Simulation summary

Compound	Symmetry	Functional	DOS at E_F [per eV per atom]
TlCuCr4Se8	F-43m, cubic	r²SCAN	0.066
orthorhombic copper diselenide	-	r²SCAN	0.47
Ba2Rh4Si5	Cmcm, orthorhombic	r²SCAN	0.18
Nb2Ga3Ge	C2/m, monoclinic	r²SCAN	0.41
Ba2Pd3In4Sn	P-4m2, tetragonal	r²SCAN	0.59
TaW7	P4/mmm, tetragonal	r²SCAN	0.31
BaCa4Ag2	P2_1/m, monoclinic	r²SCAN	0.85
Ti4Pd4Au	I4/mmm, tetragonal	r²SCAN	0.90
PuNi3-type ThFe3	R-3m	r²SCAN	0.91
V6AlSb	Amm2	r²SCAN	0.50
Mg7In	I4/mmm, tetragonal	r²SCAN	0.36
MgRuCuGa	Pmmm, orthorhombic	r²SCAN	0.33
Hf2ZrFe9	R-3m	r²SCAN	0.39
Sc5Pd2Pt	I4/mcm	r²SCAN	1.03
trinickel silicide	Pmmn, orthorhombic	r²SCAN	0.52
Sr3LaCd4	P4/mmm	r²SCAN	0.69
CuPtSe4	C2/m, monoclinic	r²SCAN+rVV10	0.42
Y5CuPb3	P6_3/mcm, hexagonal	r²SCAN	0.67
C8H7Cl4N2O2	P2_1/m, monoclinic	r²SCAN+rVV10	0.045
TbHg3	P6_3/mmc, hexagonal	r²SCAN	0.46
CeCo2Al8	Pbam, orthorhombic	r²SCAN	0.39
Ti2Fe2Pt2GaAl	P-4m2, tetragonal	r²SCAN	0.32
Cu4Zn3Al	I4/mmm, tetragonal	r²SCAN	0.21
SrPdAl3	Pnma, orthorhombic	r²SCAN	0.34